Calculated properties

* ZrCo2Ni4 in No. 139, (1 0 1) slab, 11.0 Å thick layer: DFT-r2SCAN net magnetic moment μ 0.70 μB/atom
* VWPt6 in No. 187: DFT-r2SCAN unit-cell edge length a 5.492 Å, c-axis lattice parameter 4.587 Å
* CsKSiH6 in No. 216: PET-OMat-S (machine-learned potential) Voigt–Reuss–Hill shear modulus 7.55 GPa, Young's modulus (Voigt–Reuss–Hill average) 19.37 GPa, elastic stiffness constant C11 26.10 GPa, elastic stiffness constant C12 9.17 GPa, elastic stiffness constant C44 7.00 GPa, ν_VRH 0.282
* inverse Heusler Fe2CoGe, gallium substituting for cobalt (Ga(Co)), 1 in every 8 substituted: SevenNet-l3i5 (machine-learned potential) substitution energy 0.95 eV
* CsRbTe in F-43m: r²SCAN0 calculated maximum gap around the Fermi energy 3.406 eV, calculated energy gap between occupied and unoccupied states 3.406 eV
* Pb2TiNbO6 in No. 123, hafnium substituting for titanium (Hf(Ti)), 1 in every 4 substituted: DFT-PBEsol electronic density of states near the Fermi level (within about 0.4 eV) 0.293 states/eV per atom
* TiFeSi in No. 62, neutral iron-on-silicon antisite defect (Fe(Si)), 24-atom supercell: DFT-r2SCAN average outward displacement of the defect's nearest neighbors -0.070 Å, maximum host-atom displacement Δr_max 0.230 Å
* CmPd3 in No. 221, neutral palladium substituting for Cm (Pd(Cm)), 32-atom supercell: DFT-PBEsol (remark: doubtful) electronic density of states near the Fermi level (within about 0.4 eV) 0.735 states/eV per atom
* Fe3Pt4PdNi4 in Pm, neutral C interstitial, 24-atom cell, from the pure elements: PET-OMat-S (machine-learned potential) ΔEf 1.01 eV
* Zr4Co in No. 72: DFT-r2SCAN volume 20.6 Å3/atom
* Na2TaVSe4 in No. 187: PBEsol+SOC (remark: doubtful: the gap is so narrow that the bands may be crossed or inverted) calculated band gap Eg 0.02 eV
* Ba2Cu4Zn5 in No. 12, (1 0 0) slab, 15.3 Å thick layer: optPBE-vdW electronic density of states near the Fermi level (within about 0.2 eV) 0.460 states/eV per atom
* NaAuO2 (sodium aurate) in No. 63, (1 0 0) slab, 3.6 Å thick layer: DFT (LDA) ionization potential 5.06 eV
* InB4N4P in R3m, neutral P vacancy, 40-atom cell, from the pure elements: DFT-r2SCAN ΔEf 2.34 eV
* Zr2Pd3NiAl2 in No. 156, (11-20) slab, 6.3 Å thick layer: HISS electronic density of states near the Fermi level (within about 0.2 eV) 0.588 states/eV per atom
* ordered HfGe0.5Si0.5O4 in No. 35, zirconium substituting for hafnium (Zr(Hf)) (site 1 of 2), 1 in every 8 substituted: HSEsol calculated maximum gap around the Fermi energy 4.441 eV, calculated energy gap between occupied and unoccupied states 4.441 eV
* Nb3Au in No. 123, (1 1 0) slab, 9.5 Å thick layer: v2-sregTM (remark: doubtful) electronic density of states near the Fermi level (within about 0.2 eV) 1.036 states/eV per atom
* ordered Zr0.5Ti0.5CoNi6 in No. 139: DFT-PBEsol volume 11.2 Å3/atom
* RbKNaSb in F-43m, (110) surface, 8.6 Å film: DFT-PBEsol electron affinity χ 1.98 eV
* Pt6Cu5Al in Cmmm: DFT (LDA) (remark: doubtful: it includes the strain energy of another functional's geometry) formation enthalpy -0.31 eV per atom
* Sc2MnRh3 in No. 65, (0 1 0) slab, 19.7 Å thick layer: DFT-HSE06 vacuum work function 3.91 eV
* Sr3Au2In7 in C2/m, (100) surface, 5.0 Å film: DFT-PBEsol surface formation energy 0.66 J/m2
* orthorhombic ruthenium diboride, (1 0 0) slab, 14.3 Å thick layer: GAM electronic density of states near the Fermi level (within about 0.2 eV) 0.256 states/eV per atom
* GdSi (gadolinium monosilicide) in No. 62, (0 1 0) slab, 5.8 Å thick layer: DFT-HSE06 vacuum work function 3.42 eV